According to PET-OMat-S (machine-learned potential), wurtzite SiGe in P6_3mc (+1.2% shear, axes [11-20] and [0001]) has a lowest optical phonon at the zone centre (negative if imaginary) of 72.87 cm⁻¹.